DFT results

Formula; Symmetry; Case; Theory; Distance from the Mo atom to its nearest neighbour, Ga (charge +2) [Å]; Distance from the Mo atom to its nearest neighbour, Ga (charge +1) [Å]; Distance from the Mo atom to its nearest neighbour, Ga (charge 0) [Å]
zinc-blende GaAs; F-43m; interstitial Mo; HSE06 hybrid DFT; 2.57; 2.53; 2.52